Computed values

compound & symmetry & theory & E_form [eV/atom] \\
\hline
NaAgHg2F6 & No. 146 & r2SCAN+rVV10 & -1.78 \\
Be12C3N4 & R3 & DFT-PBE & -0.57 \\
NbSeI & F-43m & rev-vdW-DF2 & -0.77 \\
LaEuO2Se & No. 63 & DFT (r2SCAN) & -3.06 \\
TiVMoB6 & No. 187 & DFT (r2SCAN) & -0.73 \\
CmPtAl & No. 62 & DFT-PBE & -1.02 \\
Cs2UTiSe6 & No. 164 & DFT (r2SCAN) & -1.37 \\
Hf2Re3Fe & P63/mmc & DFT (r2SCAN) & -0.41 \\
Mg2ZnN2 & No. 139 & BEEF-vdW & -0.53 \\
AlNbCl8 & No. 59 & r2SCAN+D4 & -1.66 \\
Mn5Cl12 & P-1 & r2SCAN+U & -1.41 \\
Sc2ZrAs2Se2 & No. 194 & r2SCAN+rVV10 & -1.54 \\
Ta5CoGe2 & No. 140 & DFT-PBE & -0.34 \\
AgMg2InTe4 & P-42m & HSEsol & -0.68 \\
CsGaF4 & No. 88 & DFT (r2SCAN) & -2.95 \\
Ba2S3 & No. 109 & DFT (r2SCAN) & -1.93 \\
Rb2V2O3S2 & No. 12 & r2SCAN+rVV10 & -1.99 \\
InAlP2 & No. 115 & r2SCANh & -0.57 \\
HgAu2S2 & No. 15 & r2SCAN+rVV10 & -0.07 \\
Sc2RuCd & No. 123 & DFT (r2SCAN) & -0.54 \\
Ba2Ag2ZnO2Se2 & No. 64 & r2SCAN+rVV10 & -1.64 \\
NaLu2RuO6 & No. 14 & DFT (r2SCAN) & -2.61 \\
Ti2Pt2BeSi & No. 11 & r2SCAN+rVV10 & -0.93 \\
Rb2HfSb2 & No. 72 & DFT-PBE & -0.45 \\